Simulation summary

r2SCAN+D3(BJ) gives an arsenic-for-tellurium substitution in Hf$_2$SSe$_2$Te (P3m1) (1-in-4 replacement) (remark: doubtful: the average over energy may be far from the value at the Fermi level itself, and can even change the other way) an electronic density of states near the Fermi level (within about 0.4 eV) of 0.130 states/eV per atom. r²SCAN gives an antimony-for-germanium substitution (site 2 of 3) in Si$_5$C$_2$Ge$_3$ (Cm) (1-in-9 replacement) an electronic density of states near the Fermi level (within about 0.4 eV) of 0.112 states/eV per atom.